monoclinic Sr<sub>2</sub>HfPtO<sub>6</sub> (space group C2/m), neutral strontium vacancy (V<sub>Sr</sub>), vs. pure elements, 30 atoms/cell; MS0 (remark: doubtful: it includes the strain energy of another functional's geometry); energy of formation: 7.75 eV
ScCo4Al8 (space group I4/mmm), neutral Sc-on-Co antisite, 26-atom cell, from the pure elements; DFT (PBEsol) (remark: doubtful: it relaxed to a cell whose proportions differ from the given one's by over 8%); energy of formation: 2.09 eV
monoclinic Ga<sub>2</sub>AlN<sub>2</sub>As (space group Pm), neutral nitrogen vacancy (V<sub>N</sub>) (site 4 of 4), vs. pure elements, 24 atoms/cell; PET-OMat-S (machine-learned potential); energy of formation: 2.64 eV
monoclinic MgZn<sub>6</sub>O<sub>7</sub> (space group Cm), neutral oxygen vacancy (V<sub>O</sub>) (site 2 of 7), vs. pure elements, 28 atoms/cell; DFT (PBEsol); energy of formation: 4.23 eV